First-principles data

When an extra F atom in amorphous Hf41Si11N48 (mean over cells, at the highest saddle of the easiest endless path) is calculated with r2SCAN (remark: a learned potential made the glass), the distance from F to the nearest host atom is 1.98 Å and the coordination number of F is 3.3.